Computed values

crystal & case & method & remark & height of the +3/+1 charge-state transition level above the valence band maximum of monoclinic HfO2 [eV] \\
\hline
H-decorated V_O near the interface between the (001) face of monoclinic HfO2 and amorphous SiO2 & d = 1.5 Å from interface 1 into m-HfO2 & HSE06 & one site in one model; the passivant doesn't stay bonded at the defect; the defect moves or rebonds away from this site; its depth differs with its charge; this method missed its lab check & 3.13 \\